CsIOF₄ (Pnma, no. 62); r2SCAN+rVV10, harmonic; lowest frequency by r2SCAN with dispersion forces among the waves that double the primitive cell (negative if imaginary): 11.9 cm⁻¹; highest phonon at Γ without the LO shift by r2SCAN: 890 cm⁻¹; lowest optical phonon at Γ (negative if imaginary) by r2SCAN: 19 cm⁻¹; mean phonon frequency by r2SCAN: 244 cm⁻¹; zero-point energy by r2SCAN: 45.4 meV per atom; ratio of the lowest phonon gap's upper edge to its lower by r2SCAN with dispersion forces (1 if there is no gap): 1.12